Computed values

| formula | system | theory | remark | result |
|---|---|---|---|---|
| a-HfO2:OH (6.7 per nm²) with Mo(cht)(CO)2* from the Mo(cht)(CO)3 → Mo(cht)(CO)2* + CO step | reaction Mo(cht)(CO)2* + H2 → Mo(cht)(CO)2(H2) (which leaves the surface), 1.19 nm² surface unit cell | optB88-vdW//r²SCAN+rVV10 | not checked against measurements; one patch of a glass that a learned potential made; the precursor's own reaction is doubtful; the reference surface relaxed to a lower form; the surface rearranged as it relaxed | reaction energy to the adsorbed products, relative to the separated reactants 0.10 eV; reaction energy including product desorption, relative to the separated reactants 1.23 eV; desorption energy of the gaseous by-product 1.13 eV |
| (111)-oriented TiN terminated by a full monolayer of fluorine instead of the next plane of nitrogen | tricarbonyl(2,3-dimethylbutadiene)ruthenium adsorbed, surface cell area 0.93 nm², p = 10 Pa | transition-state theory on rev-vdW-DF2//r²SCAN+rVV10 | not checked against measurements | log10(equilibrium coverage) of the molecularly adsorbed species at 250 °C, as a fraction of sites and with reactions neglected -10.3 |
| clean Cu(111) | reaction [C4H9S]* + TiI4 → I* + [C4H9S]TiI3 at a full inhibitor layer of butanethiol (bound by BuSH → C4H9S* + ½ H2; 6.1 per nm²), 1.48 nm² surface unit cell | optB88-vdW//r²SCAN+rVV10 | not checked against measurements; the separated products may be too high | reaction energy including product desorption, relative to the separated reactants 0.36 eV |
| bare Ru(0001) | reaction Hf(NMe2)4 → Hf(NMe2)3* + NMe2* (Hf(NMe2)4 = tetrakis(dimethylamido)hafnium) at a full inhibitor layer of butylsilane (bound by SiH3(nBu) → SiC4H10* + H2; 6.3 per nm²), 1.57 nm² cell | optB88-vdW//r²SCAN+rVV10 | not checked against measurements; a surface atom is drawn up, over an unknown barrier; from a constrained structure, not a true saddle; its electronic state is in doubt; the inhibitors move aside, over an unknown barrier; the reference layer relaxed to a lower form | ΔETS (vs. separated reactants) 6.23 eV; Ea from the adsorbed state 7.10 eV; ETS(inhibited) − ETS(uninhibited), each at its best site 8.79 eV |
| adsorbate-free (010) face of NiSi (Miller indices referred to the Pnma cell with b shortest) | reaction Ru(EtCp)2 → C14H17Ru* + H* (by C-H scission; Ru(EtCp)2 = bis(ethylcyclopentadienyl)ruthenium), 1.13 nm² surface unit cell | rev-vdW-DF2//r²SCAN+rVV10 | not checked against measurements; the slab has a lower form | reaction energy to the adsorbed products, relative to the separated reactants -1.51 eV |
| amorphous SiO2 with 4.1 OH per nm² | MoCl5 adsorbed on a full inhibitor layer of octylphosphonic acid (bound by OctPO3H2 + OH* → PC8H18O3* + H2O; 4.1 per nm²), 1.45 nm² cell, gas at 10 Pa | transition-state theory on rev-vdW-DF2//r²SCAN+rVV10 | not checked against measurements; one patch of a glass that a learned potential made; the slab has a lower form; with estimated vibrations | log10(equilibrium coverage) of the molecularly adsorbed species at 400 °C, as a fraction of sites and with reactions neglected -9.8 |
| amorphous Al2O3 surface with an OH density of 7.2 nm⁻² | reaction O-H* + MoO2(acac)2 → O-MoO2(acac)* + Hacac (MoO2(acac)2 = bis(acetylacetonato)dioxomolybdenum) at a full inhibitor layer of acetic acid (bound by AcOH + OH* → C2H3O2* + H2O; 5.4 per nm²), less one molecule per cell,, 1.11 nm² surface unit cell | HSE06-D3(BJ)//r²SCAN+rVV10 | not checked against measurements; one patch of a glass that a learned potential made; the inhibitors move aside, over an unknown barrier; the reference layer relaxed to a lower form; the slab has a lower form | ΔETS (vs. separated reactants) 1.35 eV; Ea from the adsorbed state 2.56 eV; reaction energy to the adsorbed products, relative to the separated reactants 1.10 eV; reaction energy including product desorption, relative to the separated reactants -0.17 eV |
| hydrogen-passivated Si0.5Ge0.5(100)-(2×1) surface with a single H on every dimer atom | reaction Si-H* + Hf(NMe2)4 → Si-NMe2* + HfH(NMe2)3 (Hf(NMe2)4 = tetrakis(dimethylamido)hafnium), surface cell area 1.22 nm², p = 10 Pa | transition-state theory on rev-vdW-DF2//r²SCAN+rVV10 | this method missed its lab check on sticking probabilities; an approximate top, which may be no true saddle; one random arrangement of the alloy; with estimated vibrations | base-10 logarithm of the per-site net rate in s⁻¹ at 150 °C, assuming no competing reactions -6.0; base-10 logarithm of the per-site net rate in s⁻¹ at 250 °C, assuming no competing reactions -5.6; base-10 logarithm of the per-site net rate in s⁻¹ at 350 °C, assuming no competing reactions -5.3; base-10 logarithm of the per-site net rate in s⁻¹ at 450 °C, assuming no competing reactions -5.0 |
| clean W(110) | reaction Ru(tmm)(CO)3 → Ru(tmm)(CO)2* + CO* (Ru(tmm)(CO)3 = tricarbonyl(trimethylenemethane)ruthenium) at a full inhibitor layer of butanethiol (bound by BuSH → C4H9S* + ½ H2; 6.1 per nm²), surface cell area 1.48 nm², p = 10 Pa | transition-state theory on rev-vdW-DF2//r²SCAN+rVV10 | not checked against measurements; from a constrained structure, not a true saddle; the final products' energy is unknown; the inhibitors move aside, over an unknown barrier; the top may be a constrained point on the way into the layer; with estimated vibrations | base-10 logarithm of the per-site net rate in s⁻¹ at 150 °C, assuming no competing reactions -71.9; base-10 logarithm of the per-site net rate in s⁻¹ at 250 °C, assuming no competing reactions -58.8; base-10 logarithm of the per-site net rate in s⁻¹ at 350 °C, assuming no competing reactions -49.8 |
| disordered RuO2 layer on Ru(0001), with 3.8 OH per nm² (a model of ruthenium's native oxide) | reaction RuCpEt(CO)2 → Ru(C5H5)(CO)2* + Et* (RuCpEt(CO)2 = dicarbonyl(cyclopentadienyl)(ethyl)ruthenium), 1.57 nm² surface unit cell | r²SCAN+rVV10 | this method missed its lab check on barriers; one patch of a glass that a learned potential made | Ea from the adsorbed state 0.72 eV; ΔETS (vs. separated reactants) -0.41 eV |
| model of the native oxide film on cobalt, wurtzite CoO(0001) with bridging OH at a surface density of 5.7 nm⁻² | reaction Mo(C6H6)2 → C12H11Mo* + H* (by C-H scission), 1.40 nm² surface unit cell | rev-vdW-DF2//r²SCAN+rVV10 | r2SCAN+rVV10 missed its lab check on barriers; a lower path may exist; this method nearly closes the oxide's gap | Ea from the adsorbed state 1.57 eV |
| hydroxylated wurtzite ZnO(0001), with 5.6 bridging OH per nm² | HfCl4 adsorbed on a full inhibitor layer of aniline (bound by aniline + OH* → C6H6N* + H2O; 4.9 per nm²), 1.44 nm² cell | HSE06-D3(BJ)//r²SCAN+rVV10 | not checked against measurements; the polar slab has an unscreened field | molecular ΔE_ads (negative for binding) -0.54 eV |
| a-Si3N4 with an areal density of 4.3 per nm² for NH2 and 4.3 per nm² for NH | reaction [C8H17O3P]H* + MoO2Cl2 → [C8H17O3P]MoO2Cl* + HCl at a full inhibitor layer of octylphosphonic acid (bound by OctPO3H2 + NH2* → PC8H18O3* + NH3; 4.3 per nm²), less one molecule per cell,, 1.16 nm² surface unit cell | r²SCAN+rVV10 | not checked against measurements; an unconfirmed saddle; its edge-sharing tetrahedra may be unusually reactive; one patch of a glass that a learned potential made; the reference layer relaxed to a lower form; the slab has a lower form | ΔETS (vs. separated reactants) -0.05 eV; Ea from the adsorbed state 0.50 eV |
| amorphous WO3 with 4.1 OH per nm² (a model of tungsten's native oxide), carrying the product of O-H* + Mo(MeCp)(CO)2(NO) → O-Mo(CO)2(NO)* + MeCpH | reaction Mo(CO)2(NO)* + H2 → Mo(CO)(NO)(H2)* + CO, surface cell area 1.46 nm², p = 10 Pa | transition-state theory on HSE06-D3(BJ)//r²SCAN+rVV10 | not checked against measurements; an approximate top, which may be no true saddle; includes a rearrangement of the surface; one patch of a glass that a learned potential made; the precursor's own reaction is doubtful | base-10 logarithm of the per-site net rate in s⁻¹ at 150 °C, assuming no competing reactions -9.6; base-10 logarithm of the per-site net rate in s⁻¹ at 250 °C, assuming no competing reactions -6.7; base-10 logarithm of the per-site net rate in s⁻¹ at 350 °C, assuming no competing reactions -4.8; base-10 logarithm of the per-site net rate in s⁻¹ at 450 °C, assuming no competing reactions -3.5 |
| bare c-TaN(100) (distorted) | MoCl5 adsorbed on a full inhibitor layer of butylphosphonic acid (bound by BuPO3H2 → PC4H10O3* + ½ H2; 5.2 per nm²), less one molecule per cell,, surface cell area 1.54 nm², p = 10 Pa | transition-state theory on rev-vdW-DF2//r²SCAN+rVV10 | not checked against measurements; each molecule is taken to wait as the bound ion; its electronic state is in doubt; the adsorbed precursor is ionized, so this holds only at about one per cell; the ideal slab's distortion is peculiar to this cell; the reference layer relaxed to a lower form; with estimated vibrations | log10(equilibrium coverage) of the molecularly adsorbed species at 400 °C, as a fraction of sites and with reactions neglected -0.1 |
| clean Mo(110) | inhibitor layer of pinacolborane (bound by HBpin → BC6H12O2* + ½ H2), 1.54 nm² surface unit cell | rev-vdW-DF2//r²SCAN+rVV10 | r2SCAN+rVV10 missed its lab check on layers' densities and losses | stepwise reaction energy per added molecule for a coverage increase from 0 to 0.7 molecules/nm² -1.33 eV |
| model native oxide of Cu: Cu2O(100), bridging OH coverage 5.6 per nm² | bis(acetylacetonato)dioxomolybdenum adsorbed, surface cell area 1.43 nm², p = 10 Pa | transition-state theory on optB88-vdW//r²SCAN+rVV10 | not checked against measurements; crowded by its periodic images | log10(equilibrium coverage) of the molecularly adsorbed species at 250 °C, as a fraction of sites and with reactions neglected -3.0 |